Crystal	Space group	Case	Method	Remark	Formation energy [eV]
CuPd7	No. 225	neutral V_Pd defect (next to 12 Pd), 32-atom cell, Pd-rich	optB88-vdW	doubtful: it includes the strain energy of another functional's geometry	1.05
Fe3Ni3Pt2	No. 99	neutral V_Pt defect (next to 8 Fe and 4 Ni), 32-atom cell, from the pure elements	PBEsol	-	2.69
Se10Sn3Zr2	No. 12	neutral H_i defect, 30-atom cell, from the pure elements	r²SCAN+D3(BJ)	-	0.63
CdHg5SeTe5	No. 1	neutral V_Te defect (site 1 of 5), 24-atom cell, from the pure elements	HSE06	doubtful: it includes the strain energy of another functional's geometry	1.41
GePt2Y	No. 194	neutral V_Pt defect, 32-atom cell, from the pure elements	BLYP	doubtful: it includes the strain energy of another functional's geometry	0.88
Au2SnTi	No. 123	neutral Ti_Au defect, 32-atom cell, from the pure elements	rev-vdW-DF2	doubtful: it includes the strain energy of another functional's geometry	-0.37
MnFePtNi	Imm2	neutral Pt vacancy, 32-atom cell, from the pure elements	PBEsol	-	2.71
ordered In0.75Al0.25P0.5Sb0.5	No. 38	neutral P_Sb defect (next to 2 Al and 2 In), 32-atom cell, from the pure elements	r²SCAN-L	doubtful: it includes the strain energy of another functional's geometry	-0.28
FeNi14Si	No. 123	neutral V_Ni defect (site 4 of 5), 32-atom cell, from the pure elements	GAM	doubtful: it includes the strain energy of another functional's geometry	2.21
Te2Y6Zn	No. 189	neutral Zn_Te defect, 27-atom cell, from the pure elements	PBEsol	-	2.70
Ca3InO	No. 221	neutral V_In defect, 35-atom cell, from the pure elements	PBEsol	-	1.68
NiPtTiZn	No. 119	neutral Ti_Zn defect, 32-atom cell, from the pure elements	HSE06	doubtful: it includes the strain energy of another functional's geometry	0.74
Cl6CsInK2	No. 146	neutral In_i defect, 40-atom cell, from the pure elements	MACE-MPA-0 (machine-learned potential)	-	0.00
GeO8TiZr2	No. 21	neutral Zr_Ti defect, 48-atom cell, from the pure elements	mBEEF	doubtful: it includes the strain energy of another functional's geometry	-1.12
CaPb4S5	No. 87	neutral V_S defect (next to 2 Ca and 4 Pb), 40-atom cell, from the pure elements	r²SCAN+rVV10+SOC	doubtful: it includes the strain energy of another functional's geometry	3.13
La2Zn3GaGe4	P-4m2	neutral Ga-on-Ge antisite (site 2 of 3), 30-atom cell, from the pure elements	r2SCAN	-	-0.25